Al2SbAs [#115], niobium substituting for aluminum, alloy with ordered site occupancies
functional: r2SCAN+rVV10
Bader charge on Nb for defect charge state q = +1: 1.22 e
Bader charge on Nb for defect charge state q = 0: 1.10 e

β-Si3N4, niobium substituting for silicon
functional: r²SCAN
Bader charge on Nb for defect charge state q = -3: 1.94 e